{"formula": "Li3CuTiSe4", "sg": "P-42m", "xc": "r2SCAN+rVV10", "crystal density [g/cm3]": 3.71, "energy relative to the most stable decomposition products [meV/atom]": 43, "cohesive energy (E_coh) [eV atom⁻¹]": 3.89}
{"formula": "LiPd3Sn2", "sg": "P6/mmm", "xc": "DFT-r2SCAN", "crystal density [g/cm3]": 7.90, "energy relative to the most stable decomposition products [meV/atom]": 100, "cohesive energy (E_coh) [eV atom⁻¹]": 3.90, "D(EF) [per eV per atom]": 0.45}
{"formula": "silver niobium sulfide AgNbS2", "sg": "P63/mmc, no. 194", "xc": "DFT-r2SCAN", "crystal density [g/cm3]": 5.75, "D(EF) [per eV per atom]": 0.09}
{"formula": "intermetallic YHgPb", "sg": "I4/mmm, no. 139", "xc": "DFT-r2SCAN", "crystal density [g/cm3]": 10.31, "cohesive energy (E_coh) [eV atom⁻¹]": 2.93, "D(EF) [per eV per atom]": 0.344}
{"formula": "Li2Tl2SiSe4", "sg": "Ibam", "xc": "r2SCAN+rVV10", "crystal density [g/cm3]": 5.69, "cohesive energy (E_coh) [eV atom⁻¹]": 3.47}
{"formula": "lithium magnesium borate", "sg": "P63/m, no. 176", "xc": "DFT-r2SCAN", "crystal density [g/cm3]": 2.71, "cohesive energy (E_coh) [eV atom⁻¹]": 5.70}
{"formula": "potassium copper selenide KCu3Se2", "sg": "C2/m, no. 12", "xc": "r2SCAN+rVV10", "crystal density [g/cm3]": 5.45, "cohesive energy (E_coh) [eV atom⁻¹]": 3.61}
{"formula": "technetium iron osmium germanide TcFeOsGe", "sg": "F-43m, no. 216", "xc": "DFT-r2SCAN", "crystal density [g/cm3]": 12.89, "cohesive energy (E_coh) [eV atom⁻¹]": 5.73, "D(EF) [per eV per atom]": 0.522}
{"formula": "K6HCl3", "sg": "R3m, no. 160", "xc": "r2SCAN+rVV10", "crystal density [g/cm3]": 1.55, "energy relative to the most stable decomposition products [meV/atom]": 33, "cohesive energy (E_coh) [eV atom⁻¹]": 2.58, "D(EF) [per eV per atom]": 0.16}
{"formula": "Bi2GeSe4", "sg": "R-3m", "xc": "r2SCAN+rVV10", "crystal density [g/cm3]": 7.08, "energy relative to the most stable decomposition products [meV/atom]": 27, "cohesive energy (E_coh) [eV atom⁻¹]": 3.21}
{"formula": "LiPb2SbTe4", "sg": "C2/m, no. 12", "xc": "r2SCAN+rVV10", "crystal density [g/cm3]": 7.03, "cohesive energy (E_coh) [eV atom⁻¹]": 3.07}
{"formula": "rubidium gallium tin oxide RbGaSn2O6", "sg": "C2/m, no. 12", "xc": "DFT-r2SCAN", "crystal density [g/cm3]": 5.67, "energy relative to the most stable decomposition products [meV/atom]": 20, "cohesive energy (E_coh) [eV atom⁻¹]": 4.62}